First-principles data

delafossite CuInO2 [R-3m], Sb substituting for In, 1 in 7 by r²SCAN (remark: doubtful: two programs disagree under PBEsol) => mean distance from the doped site to its 6 nearest neighbours 2.269 Å
Mo₄Si₈V₁₉Zr [I4̄m2] by HSE => density of states within about 0.4 eV of the Fermi level 0.753 states/eV per atom